bilayer of α-In2Se3 (fourfold side up) on α-In2Se3 (fourfold side down) in AbBcA CaBbC stacking, sites lettered from the bottom, anions in capitals by optB86b-vdW (remark: not checked against measurements; sensitive to the choice of valence shells) -> energy relative to AbBcA BcAaB stacking 18.77 meV per unit cell, interlayer spacing between the facing atomic planes 3.007 Å
bilayer of α-In2Se3-type In2S3 (fourfold side up) on α-In2Se3-type In2S3 (fourfold side down) in AbBcA CaBbC stacking, sites lettered from the bottom, anions in capitals by r2SCAN+rVV10 (remark: not checked against measurements) -> energy relative to AbBcA BcAaB stacking -1.66 meV per unit cell, interlayer spacing between the facing atomic planes 3.016 Å, interlayer shear mode of rigid layers 14.9 cm-1, interlayer breathing mode of rigid layers 26.6 cm-1